Computed values

| crystal | theory | remark | direction-averaged hole mass mh (harmonic mean) [m₀] |
|---|---|---|---|
| cubic perovskite strontium zirconium trioxide | TPSS | doubtful | 1.252 |